{"compound": "aminated (001) facet of monoclinic HfO2 with bridge sites occupied by NH2 at 3.8 groups/nm² and OH at 3.8 groups/nm²", "system": "reaction O-H* + MoF6 → O-MoF5* + HF, at a gas pressure of 10 Pa, in a 1.06 nm² simulation cell", "method": "transition-state theory on rev-vdW-DF2//r2SCAN+rVV10", "remark": "this method missed its lab check on sticking probabilities; a lower path may exist; includes a surface proton's move; the slab has a lower form", "Arrhenius activation energy of the reaction from the adsorbed state at 250 °C [eV]": 0.69, "log10 of the first-order rate constant for reaction of the adsorbed species, in s⁻¹, at 250 °C": 6.6}
{"compound": "amorphous Si3N4 with 4.3 NH2 and 4.3 NH per nm², carrying the product of Ru(PhEt)(Et-chd) → Ru(PhEt)* + Et-chd", "system": "reaction Ru(PhEt)* + H2 → Ru(PhEt)(H2) (which leaves the surface, with the co-reactant's H-H bond parted), 1.16 nm² cell, gas at 10 Pa", "method": "transition-state theory on rev-vdW-DF2//r2SCAN+rVV10", "remark": "not checked against measurements; a higher saddle may lie on the way; a lower path may exist; a spin crossing wasn't calculated; an upper limit; includes a rearrangement of the surface; its edge-sharing tetrahedra may be unusually reactive; its electronic state is in doubt; one patch of a glass that a learned potential made; the precursor's own reaction is doubtful; the reference surface relaxed to a lower form; the slab has a lower form; the surface rearranged as it relaxed", "Arrhenius activation energy of the reaction from the adsorbed state at 250 °C [eV]": 0.25, "log10 of the first-order rate constant for reaction of the adsorbed species, in s⁻¹, at 250 °C": 8.4}